Formula; Symmetry; Case; Functional; Result
monoclinic Cl3CrRb; P21/c, no. 14; -; r²SCAN+rVV10; cell volume per atom 25.6 A^3/atom
BaBiSe2F; P4/nmm; -; G₀W₀@HSE06; "minimum direct G0W0 band gap (HSE06 starting point) 1.33 eV; Eg^dir − Eg (HSE06+G0W0) 0.00 eV"
hexagonal AlBaSi; P-6m2, no. 187; -; r2SCAN; "mass density 3.82 g/cm³; energy above the lowest-energy combination of other phases -35 meV atom⁻¹; E_coh 3.90 eV atom⁻¹; DOS at EF 0.46 per eV per atom"
tetragonal BeCuEuSi2; I-4m2, no. 119; -; PBE; cell volume per atom 15.9 A^3/atom
Mn2Fe2GeP; P-6; -; r2SCAN; "mass density 7.42 g/cm³; E_coh 4.21 eV atom⁻¹; DOS at EF 0.31 per eV per atom"
Ag2SnCl6; P-31c; -; r²SCAN+rVV10; calculated energy band gap 1.27 eV
tetragonal B4OsTa5; P4/m, no. 83; -; PBE; "shear modulus G 177 GPa; modulus of elasticity 439 GPa"
orthorhombic F2Hf2O4Sr; Pbcn, no. 60; -; HSE06; calculated energy band gap 5.85 eV
NbMnBe; P-62m; -; r2SCAN; heat of formation -0.16 eV atom⁻¹
triclinic Br6CrPbRb2; P-1, no. 2; -; r²SCAN+rVV10; cell volume per atom 32.2 A^3/atom
monoclinic Be3Cs2S3Te; Cc, no. 9; -; HSE06; calculated energy band gap 3.44 eV
Tl2AuInS4; I4/mcm; -; HSEsol; net magnetic moment μ 0.00 μ_B/atom
Li2SrCaF6; R32; -; HSE06; "calculated smallest direct band-gap energy Eg,dir 9.53 eV; mass density 3.75 g/cm³"
SeBr2; Pbcn; -; r²SCAN+D4; cell volume per atom 30.4 A^3/atom
rhombohedral AlCrO6V2; R3, no. 146; -; r²SCAN+U; heat of formation -2.67 eV atom⁻¹
Li3LaP2; P-3m1; -; HSE06; calculated energy band gap 1.02 eV
orthorhombic Co3P (tricobalt phosphide); Cmcm, no. 63; -; r2SCAN; "largest local moment 1.57 Bohr magnetons; μ0M 0.00 T; absolute value of the spin polarization at EF 0.0 %; energetic preference for ferromagnetism over the lowest-lying alternative ordering -7 meV per magnetic atom"
CoCrN2; I-42d; -; r²SCANh; calculated energy band gap 0.00 eV
tetragonal Ag5PmZn; I-4m2, no. 119; -; r2SCAN; cell volume per atom 19.0 A^3/atom
monoclinic C3FeMn5; P2/m, no. 10; -; r2SCAN; heat of formation -0.03 eV atom⁻¹
orthorhombic FeSiTi; Pnma, no. 62; -; r2SCAN; heat of formation -0.65 eV atom⁻¹
EuICl; Pnma; -; r²SCAN+rVV10; heat of formation -2.38 eV atom⁻¹
rhombohedral Fe3O6V; R-3, no. 148; transition: Curie; r²SCAN+U fit to orders, Monte Carlo; Curie temperature from energy mapping 692 K
cubic Ba2FeO6Zr; Fm-3m, no. 225; -; r²SCAN+U; "mass density 6.34 g/cm³; energy above the lowest-energy combination of other phases 48 meV atom⁻¹; DOS at EF 0.14 per eV per atom"